formula & system & method & remark & result \\
\hline
Si & Mg in an interstitial position (Mg$_{i}$), charge +2, atom: Si with 4 Si at 2.34 to 2.44 Å and 1 Mg at 2.50 Å, 2.5 Å from the defect & r2SCAN ΔSCF & such values missed their lab check; one k-point can split like atoms by about 0.3 eV; the frozen core may make Si's shifts 10 to 20% too large & Si 2p core-level binding energy shift from the defect-free crystal 0.99 eV; Si 2p BE shift due to initial-state effects, relative to the perfect lattice 1.06 eV; ΔE$_B$(Si 2p) due to final-state effects (vs. the pristine host) -0.07 eV \\
one arsenic atom incorporated on the nickel sublattice of NiSi$_2$ at 0.7 Å below the silicon-terminated (111) face & arsenic relaxes away from the ideal site & rev-vdW-DF2 & this method missed its lab check on pure metals & substitutional formation energy E$_f$ (μ_As from gaseous AsH$_3$ minus 3/2 H$_2$, μ_Ni from ferromagnetic solid Ni) 0.42 eV; segregation energy ΔE$_{seg}$ referenced to a like site 3.8 Å beneath the surface (negative values favour this site) -2.86 eV \\
reaction cod* → cyclo[CCH2CH2CHCHCH2CH2CH]* + H* on Rh(211) & cod: 1,5-cyclooctadiene & RPBE//rev-vdW-DF2 & - & transition-state energy relative to the adsorbed reactant 0.67 eV; transition-state level on the energy profile, with the gas-phase reactant as zero -0.28 eV \\
substitutional V at the W site in freestanding monolayer 2H-WSe$_2$ under 2% biaxial tensile strain & - & rev-vdW-DF2 & such values missed their lab check & (0/-1) defect level above the top of the valence band 0.46 eV; (0/-1) defect level below the bottom of the conduction band 0.91 eV; ε(0/-1) vs. vacuum -4.95 eV \\